DFT results

cubic boron monoarsenide, As(B)-H(i) complex, most stable geometry for each charge state
functional: DD-r2SCAN
remark: not checked against measurements
transition level above valence band (+1/0): 1.50 eV
pressure coefficient of the transition level's height above the valence band (+1/0): -2 meV/GPa
pressure coefficient of the transition level's depth below the conduction band (+1/0): -4 meV/GPa

β-Si3N4 in P63/m, B on N's site, on the 2c site with 3 Si neighbours at a mean 1.73 Å
functional: HSE
remark: the host's gap may be too narrow
transition level above valence band (+1/0): 0.79 eV
transition level below conduction band (+1/0): 4.98 eV
transition level above valence band (0/-1): 3.70 eV
transition level below conduction band (0/-1): 2.06 eV
transition level above valence band (-1/-2): 4.77 eV
transition level below conduction band (-1/-2): 0.99 eV

w-aluminium nitride, Li(Al)-Ti(Al) complex, most stable geometry for each charge state
functional: r²SCAN
remark: not checked against measurements
transition level above valence band (-1/-2): 4.20 eV
pressure coefficient of the transition level's height above the valence band (-1/-2): 16 meV/GPa
pressure coefficient of the transition level's depth below the conduction band (-1/-2): 26 meV/GPa

HfO2 in Pca21, C on O's site next to Si on Hf's site, in its lowest form at each charge
functional: r²SCAN
remark: its two charges lie on unlike sites or axes; not checked against measurements
transition level above valence band (+2/+1): 2.26 eV
pressure coefficient of the transition level's height above the valence band (+2/+1): -5 meV/GPa
pressure coefficient of the transition level's depth below the conduction band (+2/+1): 16 meV/GPa

an extra Ru atom in hydrogenated amorphous silicon nitride (SiN:H) with 20% H, mean over cells' lowest sites
functional: PBEsol on r2SCAN geometries
remark: not checked against measurements; the glass is a bond-switching model; charge or spin leaves the guest in some cells; an electronic state is unsure; the guest binds to a flaw of the glass in some cells; inside a band
transition level above valence band (+4/+3): -1.08 eV
transition level above valence band (+3/+2): -0.58 eV

zinc-blende AlP in F-43m, interstitial As
functional: DD-RSH-CAM
remark: a lower state may be missing; a charge may not be stable; this method missed its lab check
transition level above valence band (+1/0): 1.45 eV
transition level below conduction band (+1/0): 1.04 eV
transition level above valence band (0/-1): 1.53 eV
transition level below conduction band (0/-1): 0.96 eV

Mn on W's site in free-standing monolayer 2H-WS2
functional: rev-vdW-DF2
remark: such values missed their lab check
transition level above valence band (-1/-2): 2.67 eV
transition level below conduction band (-1/-2): -0.81 eV
transition level relative to the vacuum level (-1/-2): -3.26 eV

MgO in Fm-3m, Fe on Mg's site, in its lowest form at each charge
functional: r²SCAN
remark: not checked against measurements
transition level above valence band (+1/0): 2.52 eV
pressure coefficient of the transition level's height above the valence band (+1/0): 7 meV/GPa
pressure coefficient of the transition level's depth below the conduction band (+1/0): 54 meV/GPa

SH at the Se site of a free-standing CdI2-type (1T) PtSe2 monolayer
functional: r2SCAN+rVV10
remark: such values missed their lab check
transition level above valence band (+1/0): 0.77 eV
transition level below conduction band (+1/0): 0.81 eV
transition level relative to the vacuum level (+1/0): -5.18 eV
transition level above valence band (0/-1): 1.29 eV
transition level below conduction band (0/-1): 0.28 eV
transition level relative to the vacuum level (0/-1): -4.66 eV

monoclinic ordered Ga0.125Al0.875N in Cm, no. 8, C(i), alloy with an ordered atomic arrangement
functional: HSE
remark: a lower state may be missing; the host's gap may be too narrow; this method missed its lab check
transition level above valence band (+4/+2): 0.84 eV
transition level below conduction band (+4/+2): 4.39 eV
transition level above valence band (+2/+1): 1.99 eV
transition level below conduction band (+2/+1): 3.24 eV
transition level above valence band (+1/0): 2.83 eV
transition level below conduction band (+1/0): 2.40 eV

A-type lanthanum(III) oxide, N(O)-H(i) complex, most stable geometry for each charge state
functional: HSE
remark: the pair may not be bound; not checked against measurements
transition level above valence band (0/-2): 4.10 eV
pressure coefficient of the transition level's height above the valence band (0/-2): 8 meV/GPa
pressure coefficient of the transition level's depth below the conduction band (0/-2): -3 meV/GPa

extra calcium atom in a bond-switched, ordinary-density glassy SiO2 model, averaged over the lowest-energy site in each cell
functional: HSE06 on r2SCAN geometries
remark: not checked against measurements; the glass is a bond-switching model
transition level above valence band (+2/0): 4.70 eV

GaS (monolayer, free-standing), defect: V_Ga
functional: dielectric-dependent range-separated hybrid r2SCAN
remark: the defect holds the carrier little better than the perfect sheet does; such values missed their lab check
transition level above valence band (+2/+1): -0.15 eV
transition level below conduction band (+2/+1): 4.44 eV
transition level relative to the vacuum level (+2/+1): -7.49 eV

bixbyite indium sesquioxide in Ia-3, no. 206, F(i)
functional: DD-RSH-CAM
remark: a lower state may be missing; the host's gap may be too wide; this method missed its lab check
transition level above valence band (0/-1): 1.95 eV
transition level below conduction band (0/-1): 1.72 eV

α-quartz silicon dioxide, Be(Si), spin magnetic moments of 1 and 0 μB in charge states +1 and 0, respectively
functional: HSE
remark: the same atoms are lower as another defect; the spin is unsure
transition level above valence band (+1/0): 0.69 eV
transition level below conduction band (+1/0): 7.14 eV

zinc-blende boron nitride, Ta(i)
functional: r2SCAN with HSE06 band edges
remark: a lower state may be missing; spin-orbit coupling matters here, and is left out; less sure for a partly filled d or f shell; an unsure finite-size correction; a charge may not be stable; the host's gap may be too narrow
transition level above valence band (+3/+2): 1.88 eV
transition level below conduction band (+3/+2): 3.91 eV

monoclinic gallia, Be(Ga), 4i lattice site, nearest-neighbour shell of 4 O atoms, mean separation 1.85 Å
functional: HSE
remark: a charge may not be stable; the host's gap may be too narrow; not checked against measurements
transition level above valence band (+3/+2): 0.16 eV
transition level below conduction band (+3/+2): 4.06 eV

rutile stannic oxide in P42/mnm, no. 136, Se(O)
functional: r2SCAN with HSE06 band edges
remark: the host's gap may be too narrow
transition level above valence band (+1/0): 1.50 eV
transition level below conduction band (+1/0): 1.35 eV

interstitial O in amorphous In-Zn oxide (In:Zn = 1:2), mean over sites
functional: r²SCAN
remark: a learned potential made the glass; not checked against measurements, and a related check on crystals missed
transition level above valence band (0/-2): 0.44 eV

4H-carborundum, Ir(i), most stable geometry for each charge state
functional: DD-r2SCAN
remark: not checked against measurements
transition level above valence band (0/-1): 2.09 eV
pressure coefficient of the transition level's height above the valence band (0/-1): -7 meV/GPa
pressure coefficient of the transition level's depth below the conduction band (0/-1): 10 meV/GPa

nitrogen substituting for oxygen in amorphous gallium zinc oxide with Ga:Zn = 1:2, on O site, pre-defect bond distances 1.89 Å to Ga and 1.96/2.01/2.02 Å to Zn
functional: r²SCAN
remark: a learned potential made the glass; not checked against measurements, and a related check on crystals missed; one site in one model
transition level above valence band (+1/-1): 0.95 eV

3R-molybdenum(IV) sulfide in R3m, no. 160, La(Mo)
functional: DD-RSH-CAM
remark: the carriers may be the host's own; may be too deep; less sure for a partly filled d or f shell; a lower state may be missing; this method missed its lab check
transition level above valence band (0/-1): 0.14 eV
transition level below conduction band (0/-1): 1.24 eV
transition level above valence band (-1/-2): 0.61 eV
transition level below conduction band (-1/-2): 0.77 eV

rutile (titania), Au(i)
functional: G₀W₀@r2SCAN + r2SCAN relaxation energies
remark: a lower state may be missing; spin-orbit coupling matters here, and is left out; less sure for a partly filled d or f shell; an unsure finite-size correction; the host's gap is unsure; not converged with the cell's size; not checked against measurements
transition level above valence band (+5/+3): 0.94 eV

trigonal LN, As(i)
functional: DD-RSH-CAM
remark: a lower state may be missing; an unsure finite-size correction; the guest may have taken a host atom's site; this method missed its lab check
transition level above valence band (+5/+3): 3.75 eV
transition level below conduction band (+5/+3): 2.55 eV

cristobalite-like germanium(IV) selenide in I-42d, no. 122, Si(Se)
functional: HSE
remark: the host's gap may be too narrow
transition level above valence band (+2/0): 0.60 eV
transition level below conduction band (+2/0): 1.88 eV
transition level above valence band (0/-2): 1.55 eV
transition level below conduction band (0/-2): 0.92 eV

cubic gallium(III) arsenide, B(Ga)-O(As) complex, most stable geometry for each charge state
functional: r²SCAN
transition level above valence band (+1/-1): 0.42 eV
pressure coefficient of the transition level's height above the valence band (+1/-1): -61 meV/GPa
pressure coefficient of the transition level's depth below the conduction band (+1/-1): 171 meV/GPa

YAG (yttrium aluminum garnet) in Ia-3d, no. 230, W(Al), substitutional site 16a, coordination number 6 with O ligands, mean bond length at the site 1.92 Å
functional: r2SCAN with HSE06 band edges
remark: spin-orbit coupling matters here, and is left out; less sure for a partly filled d or f shell; the host's gap may be too narrow
transition level above valence band (+2/+1): 3.43 eV
transition level below conduction band (+2/+1): 2.82 eV
transition level above valence band (+1/0): 4.35 eV
transition level below conduction band (+1/0): 1.91 eV

cubic Y2O3 in Ia-3, Si on O's site
functional: r2SCAN with HSE06 band edges
remark: an unsure finite-size correction; a charge may not be stable; the host's gap may be too narrow
transition level above valence band (+6/+5): 1.98 eV
transition level below conduction band (+6/+5): 3.67 eV

monoclinic zirconium oxide, Cr(Zr)
functional: DD-RSH-CAM
remark: less sure for a partly filled d or f shell; this method missed its lab check
transition level above valence band (+2/+1): 0.36 eV
transition level below conduction band (+2/+1): 5.92 eV
transition level above valence band (+1/0): 0.82 eV
transition level below conduction band (+1/0): 5.47 eV
transition level above valence band (0/-1): 1.45 eV
transition level below conduction band (0/-1): 4.83 eV

monoclinic InGaZnO4 (indium gallium zinc oxide) in P2/m, no. 10, Ir(Ga), cation-ordered structure, total magnetic moment 1 μB for q = +3 and 0 μB for q = +2
functional: HISS
remark: this method missed its lab check
transition level above valence band (+3/+2): 0.32 eV
transition level below conduction band (+3/+2): 3.72 eV

single-atom O adsorbate on free-standing puckered SnSe monolayer
functional: rev-vdW-DF2
remark: the same atoms are lower as another defect; an unsure charge correction; its spin or shape changed in this method; such values missed their lab check
transition level above valence band (0/-2): 0.58 eV
transition level below conduction band (0/-2): 0.44 eV
transition level relative to the vacuum level (0/-2): -3.96 eV

rutile germanium oxide in P42/mnm, no. 136, Ti(Ge)
functional: DD-RSH-CAM
remark: less sure for a partly filled d or f shell; the host's gap may be too wide; this method missed its lab check
transition level above valence band (0/-1): 4.28 eV
transition level below conduction band (0/-1): 0.96 eV